{"formula": "amorphous 1:3:6 indium-gallium-zinc oxide", "case": "Zn atom (bonded to 4 O at 1.97 to 2.09 Å), melt-quench model no. 8, without defects", "xc": "HSE06 on r²SCAN geometries", "remark": "such values missed their lab check; a learned potential made the glass", "quadrupole coupling C_Q of ⁶⁷Zn [MHz]": 18.0}
{"formula": "amorphous gallium-zinc oxide (1:5 Ga:Zn)", "case": "Zn atom (with a share of the trapped electrons; neighbours O at 1.95 and 2.13 Å; H at 1.64 Å; nearest metal Zn at 2.40 Å; 1.6 Å from the defect) at an O vacancy holding one H (charge -1; as H on metal; the missing O was bonded to 1 Ga and 3 Zn; nearest metals Zn at 1.6 Å, Zn at 2.2 Å, Zn at 2.2 Å, Ga at 2.3 Å and Zn at 3.3 Å)", "xc": "LAK on r²SCAN geometries", "remark": "such values missed their lab check; a learned potential made the glass; it may ionize in a larger cell; metals trap two of the electrons, and in HSE06 such forms are almost never as stable as charge +1", "quadrupole coupling C_Q of ⁶⁷Zn [MHz]": 24.5, "field-gradient asymmetry η": 0.49}
{"formula": "amorphous In-Zn oxide (In:Zn = 1:2)", "case": "Zn atom (with a share of the trapped electrons; neighbours O at 2.01, 2.03 and 2.06 Å; nearest metal Zn at 2.40 Å; 1.91 Å from the defect) at an O vacancy holding one H (charge -1; as H on metal; the missing O was bonded to 1 In and 3 Zn; nearest metals Zn at 1.9 Å, Zn at 2.1 Å, In at 2.3 Å, Zn at 2.4 Å and Zn at 2.8 Å)", "xc": "r²SCAN", "remark": "such values missed their lab check; a learned potential made the glass; it may ionize in a larger cell; metals trap two of the electrons, and in HSE06 such forms are almost never as stable as charge +1", "quadrupole coupling C_Q of ⁶⁷Zn [MHz]": 15.2, "field-gradient asymmetry η": 0.78}
{"formula": "amorphous gallium-zinc oxide (1:1 Ga:Zn)", "case": "Zn atom (bonded to 4 O; 3.99 Å from the defect) at interstitial H (charge -1; as H on metal; nearest metals Ga at 1.5 Å, Zn at 2.8 Å, Zn at 2.9 Å, Ga at 3.1 Å and Ga at 3.2 Å)", "xc": "r²SCAN", "remark": "such values missed their lab check; a learned potential made the glass; usually not the lowest form at this charge; the sign means little, as η is near 1", "quadrupole coupling C_Q of ⁶⁷Zn [MHz]": 25.4, "field-gradient asymmetry η": 0.97}
{"formula": "amorphous indium-zinc oxide (1:5 In:Zn)", "case": "Zn atom (bonded to 4 O; to 5 O without the defect; 2.57 Å from the defect) at an O vacancy (charge +2; the missing O was bonded to 4 Zn; nearest metals Zn at 2.2 Å, Zn at 2.2 Å, Zn at 2.3 Å, Zn at 2.6 Å and In at 2.9 Å)", "xc": "LAK on r²SCAN geometries", "remark": "such values missed their lab check; a learned potential made the glass", "quadrupole coupling C_Q of ⁶⁷Zn [MHz]": 19.5}
{"formula": "amorphous indium-zinc oxide (2:1 In:Zn)", "case": "Zn atom (bonded to 5 O at 2.00 to 2.20 Å), melt-quench model no. 7, without defects", "xc": "r²SCAN", "remark": "such values missed their lab check; a learned potential made the glass", "quadrupole coupling C_Q of ⁶⁷Zn [MHz]": -12.6, "field-gradient asymmetry η": 0.46}
{"formula": "amorphous indium-zinc oxide (1:1 In:Zn)", "case": "Zn atom (bonded to 4 O at 1.89 to 2.04 Å), melt-quench model no. 7, without defects", "xc": "r²SCAN", "remark": "such values missed their lab check; a learned potential made the glass", "quadrupole coupling C_Q of ⁶⁷Zn [MHz]": 19.2, "field-gradient asymmetry η": 0.80}
{"formula": "amorphous In-Zn oxide (In:Zn = 1:3)", "case": "Zn atom (bonded to 4 O; 3.11 Å from the defect) at interstitial H (charge -1; as H on metal; nearest metals Zn at 1.5 Å, Zn at 1.8 Å, Zn at 2.1 Å, Zn at 2.7 Å and Zn at 3.1 Å)", "xc": "r²SCAN", "remark": "such values missed their lab check; a learned potential made the glass; usually not the lowest form at this charge; the sign means little, as η is near 1", "quadrupole coupling C_Q of ⁶⁷Zn [MHz]": 14.4, "field-gradient asymmetry η": 0.94}
{"formula": "amorphous gallium-zinc oxide (1:2 Ga:Zn)", "case": "Zn atom (bonded to 3 O at 1.84 to 2.01 Å), melt-quench model no. 7, without defects", "xc": "r²SCAN", "remark": "such values missed their lab check; a learned potential made the glass", "quadrupole coupling C_Q of ⁶⁷Zn [MHz]": 53.1, "field-gradient asymmetry η": 0.50}
{"formula": "amorphous 1:1:2 indium-gallium-zinc oxide", "case": "Zn atom (bonded to 3 O; 3.58 Å from the defect) at an O vacancy (charge 0; the missing O was bonded to 2 Ga and 1 Zn; nearest metals Ga at 1.5 Å, Ga at 1.7 Å, Zn at 2.0 Å, Zn at 3.5 Å and Ga at 3.6 Å)", "xc": "HSE06 on r²SCAN geometries", "remark": "such values missed their lab check; a learned potential made the glass", "quadrupole coupling C_Q of ⁶⁷Zn [MHz]": 54.1}
{"formula": "amorphous In-Ga-Zn oxide (In:Ga:Zn = 2:1:2)", "case": "Zn atom (bonded to 4 O; 2.62 Å from the defect) at interstitial H (charge -1; as a hydroxyl; nearest metals In at 2.6 Å, Zn at 2.6 Å, Zn at 2.6 Å, In at 2.7 Å and In at 2.8 Å)", "xc": "HSE06 on r²SCAN geometries", "remark": "such values missed their lab check; a learned potential made the glass; it may ionize in a larger cell; metals trap two of the electrons, and in HSE06 such forms are almost never as stable as charge +1", "quadrupole coupling C_Q of ⁶⁷Zn [MHz]": 27.8}
{"formula": "amorphous 1:1:4 indium-gallium-zinc oxide", "case": "Zn atom (bonded to 3 O and 1 H; to 4 O without the defect; 1.43 Å from the defect) at an O vacancy holding one H (charge -1; as H on metal; the missing O was bonded to 1 Ga and 2 Zn; nearest metals Zn at 1.4 Å, Ga at 1.8 Å, Zn at 2.0 Å, Zn at 3.4 Å and In at 3.6 Å)", "xc": "LAK on r²SCAN geometries", "remark": "such values missed their lab check; a learned potential made the glass; it may ionize in a larger cell; metals trap two of the electrons, and in HSE06 such forms are almost never as stable as charge +1", "quadrupole coupling C_Q of ⁶⁷Zn [MHz]": 27.1}
{"formula": "a-InGaZnO4 cooled at a rate of 3 × 10¹² K/s", "case": "Zn atom (bonded to 4 O; to 5 O without the defect; 2.21 Å from the defect) at an O vacancy holding two H (charge 0; as two H on metals; the missing O was bonded to 2 In and 2 Zn; nearest metals In at 2.0 Å, Zn at 2.0 Å, Zn at 2.2 Å, In at 2.7 Å and Ga at 3.3 Å)", "xc": "LAK on r²SCAN geometries", "remark": "such values missed their lab check; a learned potential made the glass", "quadrupole coupling C_Q of ⁶⁷Zn [MHz]": 28.3}
{"formula": "amorphous 2:1:3 indium-gallium-zinc oxide", "case": "Zn atom (bonded to 3 O; to 4 O without the defect; 2.94 Å from the defect) at interstitial H (charge -1; as H on metal; nearest metals Zn at 1.7 Å, In at 1.9 Å, Zn at 2.9 Å, Zn at 3.4 Å and Ga at 3.5 Å)", "xc": "LAK on r²SCAN geometries", "remark": "such values missed their lab check; a learned potential made the glass; usually not the lowest form at this charge; includes a lasting rearrangement of the glass", "quadrupole coupling C_Q of ⁶⁷Zn [MHz]": 55.0}
{"formula": "amorphous In-Ga-Zn oxide (In:Ga:Zn = 5:1:3)", "case": "Zn atom (bonded to 5 O; to 4 O without the defect; 3.18 Å from the defect) at interstitial H (charge -1; as a hydroxyl; nearest metals Zn at 2.5 Å, Zn at 2.8 Å, In at 2.8 Å, In at 2.8 Å and Zn at 2.8 Å)", "xc": "HSE06 on r²SCAN geometries", "remark": "such values missed their lab check; a learned potential made the glass; it may ionize in a larger cell; metals trap two of the electrons, and in HSE06 such forms are almost never as stable as charge +1; includes a lasting rearrangement of the glass; the sign means little, as η is near 1", "quadrupole coupling C_Q of ⁶⁷Zn [MHz]": -24.2}